Computed values

crystal, system, theory, remark, effective CN of O, average bond length of O [Å]
antipolar orthorhombic (Pbca) HfO2 with Sr on 3.12% of the cation sites and Nb on 6.25% of the cation sites, "stress-free, one quasi-random Hf29Nb2SrO64 cell", r2SCAN+rVV10, -, 3.4, 2.127
monoclinic (P21/c) Hf0.75Zr0.25O2 with Ca on 6.25% of the cation sites and compensating vacancies on 3.12% of the O sites, "stress-free, one quasi-random Hf23Zr7Ca2O62 cell", r2SCAN+rVV10, -, 3.4, 2.130
"Ca+Ta co-substituted HfO₂ with the tetragonal P42/nmc structure (cation-site fractions: 3.12% Ca, 6.25% Ta)", "relaxed lattice parameters and positions (zero stress), one Hf₂₉Ta₂CaO₆₄ SQS, no configurational averaging", r2SCAN+rVV10, "the tetragonal cell is distorted, and is tetragonal only on average", 3.4, 2.131
antipolar Pbca-Hf₀.₂₅Zr₀.₇₅O₂ with 6.25% of the host cations replaced by aluminum and 1.56% of the oxygen sites left vacant to compensate, "relaxed lattice parameters and positions (zero stress), one Zr₂₃Hf₇Al₂O₆₃ SQS, no configurational averaging", r2SCAN+rVV10, -, 3.3, 2.121